Computed values

(10-10) Ga2Pt3K surface [P6/mmm, #191]
functional: r2SCAN meta-GGA
surface energy: 1.14 J/m²

AlIrSr [P4/nmm, #129], elements: metals
functional: r²SCAN+rVV10
energy of the cheapest swap of two unlike atoms: 3.10 eV

Sr6GeSiN6 [R-3, #148], no spin
functional: r2SCAN meta-GGA
formation energy: -0.92 eV per atom

AgNaKSbS4 [I-4, #82]
functional: r²SCAN+rVV10
density: 3.40 g/cm³
energy above competing phases: 10 meV/atom
cohesive energy: 3.28 eV/atom

HgC12F23 [P-1]
functional: a fit to the RPA's screening (on r²SCAN's bands)
inverse range of the screening: 1.35 Å⁻¹

UMgPt6 [P4/mmm]
functional: r2SCAN meta-GGA
largest atomic moment: 1.07 μB
magnetisation: 0.00 T
size of the spin polarisation at Fermi level: 0.00 %
lead of parallel spins over the best other order: -66 meV per magnetic atom

Cs2AsSe2 [C2/m, #12]
functional: r²SCAN+rVV10
magnetic moment: 0.00 μB per atom

GaAs3O9 [C2/c]
functional: r²SCAN+U
volume: 13.7 Å³ per atom

(110) AlTaOs2 surface [Fm-3m, #225]
functional: r²SCAN+rVV10
surface energy: 3.48 J/m²

ZrS2 [P63/mmc, #194]
functional: r²SCAN+rVV10
density: 3.84 g/cm³
cohesive energy: 5.63 eV/atom
experimental value: ZrS2 (P-3m1): cohesive energy = 5.98 eV per atom (heats of formation); ZrS2 (hexagonal, P-3m1): density = 3.82 g/cm³ (298 K)

(111) Ni3MgN surface [Pm-3m, #221]
functional: r2SCAN meta-GGA
remark: on (111), nearest to Ni
barrier to splitting gaseous H2 in r2SCAN: 0.22 eV

Nb3Bi2BaCsO12 [R32, #155]
functional: r2SCAN meta-GGA
magnetic moment: 0.00 μB per atom